First-principles data

the reaction Al(C2H5)2(Cp)* → Al(C2H5)(Cp)* + C2H5* on Al/Cu-terminated η2-CuAl(001) (axes b < c < a) was studied in harmonic transition-state theory on RPBE//rev-vdW-DF2, where its log10 of the backward rate constant in s⁻¹ (300 °C, per site at unit coverages) equals 7.8 and its log10 of the reaction probability per collision from the gas (300 °C) equals -8.4. Within harmonic transition-state theory on r2SCAN+rVV10//rev-vdW-DF2, MoBr3* → MoBr2* + Br* on Si-terminated Mo3Si(110) with 17.7 Si/nm² preadsorbed (supercell area of 1.35 nm²) (remark: the same calculation in rev-vdW-DF2 missed its lab check on clean surfaces' barriers; the surface itself rearranges; the search may have missed a lower arrangement of the layer) is found to have a log10 of the backward rate constant in s⁻¹ (300 °C, per site at unit coverages) of 9.2. Within harmonic transition-state theory on r2SCAN+rVV10//rev-vdW-DF2, the decomposition of N2O* to N2* + O* over Mo(110) in the presence of coadsorbed cyclopentadienyl (Cp) at 2.3 nm⁻² (supercell area of 1.75 nm²) (remark: the same calculation in rev-vdW-DF2 missed its lab check on clean surfaces' barriers) is found to have a log10 of the backward rate constant in s⁻¹ (300 °C, per site at unit coverages) of -15.9 and a log10 of the reaction probability per collision from the gas (300 °C, if the layer doesn't block it) of 0.0. Within harmonic transition-state theory on r2SCAN+rVV10//rev-vdW-DF2, the reaction Ti(NH3)CpCl2* → Ti(NH3)CpCl* + Cl* on N/Ti-terminated TiN(100) (remark: the same calculation in rev-vdW-DF2 missed its lab check on barriers; a lower minimum than the products' lies just after the saddle) is found to have a log10 of the backward rate constant in s⁻¹ (300 °C, per site at unit coverages) of 9.0.